* La2YAl3O9 [P-3m1]: PBE V/N 10.8 A^3/atom